{"formula": "Sr₂CoSbO₆", "sg": "I4/m, tetragonal", "case": "on the lattice of Sr2CoBiO6", "xc": "PBEsol", "electronic density of states near the Fermi level (within about 0.2 eV) [states/eV per atom]": 0.669, "spin polarisation of the electronic states near the Fermi level [%]": -80.94, "largest atomic spin magnetic moment [μ_B]": 2.833}
{"formula": "HfRu₃C", "sg": "Pm-3m, cubic", "case": "-0.8% biaxial strain in the (110) plane", "xc": "BLYP", "electronic density of states near the Fermi level (within about 0.2 eV) [states/eV per atom]": 0.298}
{"formula": "rutile VO2", "sg": "P42/mnm", "xc": "PBEsol+SOC", "electronic density of states near the Fermi level (within about 0.2 eV) [states/eV per atom]": 0.512, "largest atomic spin magnetic moment [μ_B]": 1.031, "largest single-atom μ_orb (magnitude) [μ_B]": 0.023}
{"formula": "WZr₂Mo₂C₅", "sg": "R3m, rhombohedral", "case": "on the lattice of WTi2Mo2C5", "xc": "GAM", "electronic density of states near the Fermi level (within about 0.2 eV) [states/eV per atom]": 0.490}
{"formula": "NiAgCu₂", "sg": "P2/m, monoclinic", "case": "+2% biaxial strain in the (100) plane, other dimensions held", "xc": "HSE06", "electronic density of states near the Fermi level (within about 0.2 eV) [states/eV per atom]": 0.285, "⟨v_F⟩ [10⁵ m/s]": 9.058}
{"formula": "Nb₅Te₄", "sg": "I4/m, tetragonal", "case": "+3.38% shear strain between [001] and [100]", "xc": "r2SCAN", "electronic density of states near the Fermi level (within about 0.2 eV) [states/eV per atom]": 0.576, "strain energy [meV atom⁻¹]": 4.968, "shear stress [GPa]": 2.119}
{"formula": "Ti₂Sn", "sg": "P6₃/mmc, hexagonal", "xc": "LDA", "electronic density of states near the Fermi level (within about 0.2 eV) [states/eV per atom]": 0.621}
{"formula": "Ni5ZnAl2", "sg": "Cmmm", "xc": "LDA", "electronic density of states near the Fermi level (within about 0.2 eV) [states/eV per atom]": 0.288}
{"formula": "TiSnTaTe₆", "sg": "P3m1, trigonal", "xc": "HSE06+D3(BJ)", "electronic density of states near the Fermi level (within about 0.2 eV) [states/eV per atom]": 0.412}
{"formula": "Mo₅V₃", "sg": "Cmmm, orthorhombic", "case": "on the lattice of Mo5Cr3", "xc": "PBEsol", "electronic density of states near the Fermi level (within about 0.2 eV) [states/eV per atom]": 0.496}
{"formula": "Ta₅Hf₃", "sg": "P4/mmm, tetragonal", "case": "on the lattice of Ta5Nb3", "xc": "PBEsol", "electronic density of states near the Fermi level (within about 0.2 eV) [states/eV per atom]": 1.451}
{"formula": "Cu₂VSeO₃", "sg": "Cm, monoclinic", "xc": "rev-vdW-DF2", "electronic density of states near the Fermi level (within about 0.2 eV) [states/eV per atom]": 0.449, "spin polarisation of the electronic states near the Fermi level [%]": -8.44, "largest atomic spin magnetic moment [μ_B]": 0.217}
{"formula": "PtNi4", "sg": "I4/mmm", "xc": "HSE12s", "electronic density of states near the Fermi level (within about 0.2 eV) [states/eV per atom]": 0.392, "spin polarisation of the electronic states near the Fermi level [%]": -46.84, "largest atomic spin magnetic moment [μ_B]": 1.291}
{"formula": "Sc₂V₃Cu", "sg": "R-3m, rhombohedral", "xc": "GAM", "electronic density of states near the Fermi level (within about 0.2 eV) [states/eV per atom]": 1.331}
{"formula": "ScPd5As", "sg": "P4/mmm", "xc": "LDA", "electronic density of states near the Fermi level (within about 0.2 eV) [states/eV per atom]": 0.217}
{"formula": "HfFeSb", "sg": "P6₃mc, hexagonal", "xc": "TM", "electronic density of states near the Fermi level (within about 0.2 eV) [states/eV per atom]": 0.745, "spin polarisation of the electronic states near the Fermi level [%]": -75.75, "largest atomic spin magnetic moment [μ_B]": 1.084}